Simulation summary

DFT (r2SCAN) run on RbCuCl3 (I4/mcm, tetragonal), (100) surface, 3.5 Å slab (remark: doubtful: the k-mesh, or the interpolation on it, may be too coarse) finished: density of states within about 0.2 eV of the Fermi level = 0.013 states/eV per atom
sX-LDA run on Sr4Bi2O (P21/m, monoclinic) finished: computed widest gap near the Fermi level = 0.226 eV, computed gap between filled and empty levels = 0.226 eV
DFT (r2SCAN) run on Pd2CuIn (P3m1), (11-20) surface, 8.7 Å film finished: work function = 4.3 eV
optB88-vdW run on rock-salt ZnO (Fm-3m), neutral O vacancy, 32-atom cell, Zn-rich (remark: doubtful: it includes the strain energy of another functional's geometry) finished: formation energy = 1.4 eV
hybrid DFT (HSE06) run on Ga3AlP2Sb2 (Cmm2, orthorhombic), B_Ga (site 2 of 2), 1-in-12 replacement finished: computed widest gap near the Fermi level = 0.899 eV, computed gap between filled and empty levels = 0.899 eV
DFT-PBEsol run on IrRh2Pt (R-3m, rhombohedral), (10-10) surface, 7.8 Å slab finished: density of states within about 0.2 eV of the Fermi level = 1.582 states/eV per atom
EV93 run on Sc4Hf4BiAs3 (I4mm) finished: density of states within about 0.4 eV of the Fermi level = 0.761 states/eV per atom
HISS run on FrCrSe2, (11-20) slab, slab thickness of about 8 Å, indexed in the ordered cell, Fr atoms nearest the surface replaced with Na finished: electron affinity = 3.5 eV
DFT-PBEsol run on Mg3ZnW4O16 (C2, monoclinic) finished: hole mass (harmonic mean over directions) = 2.393 m_e, energy of mixing from ZnWO4 and MgWO4 in the P2/c structure = -0.325 meV/atom
vdW-DF3-opt2 run on Sr3Cu2In4 (C2/m, monoclinic) finished: density of states within about 0.2 eV of the Fermi level = 0.511 states/eV per atom
DFT (r2SCAN) run on In2Ga2P3Sb (P3m1), Si substituting for P (site 1 of 3), 1 in 12 finished: lattice constant a = 4.089 Å, lattice constant c = 13.86 Å, mean distance from the doped site to its 4 nearest neighbours = 2.461 Å, change in volume per atom = 0.031 %
HSE12s run on ZrSnSe4 (Cmc21), sheet, 3 layers finished: ionization potential = 5.3 eV
DFT (r2SCAN) run on V3Cu (Cmmm, orthorhombic), (010) surface, 7.8 Å slab finished: computed band gap = 0.0 eV
PBEsol+DMFT run on NbAu8 (I4/mmm, tetragonal) finished: computed band gap = 0.0 eV
SCAN+rVV10 run on BaMgBiF (P4/nmm, tetragonal), Fe_Mg, 1-in-8 replacement finished: net spin moment of the cell = 4 μB, largest spin moment on one atom = 3.317 μB
TASK run on Cs3BiTe3 (R3m, rhombohedral) finished: hole mass (harmonic mean over directions) = 1.609 m_e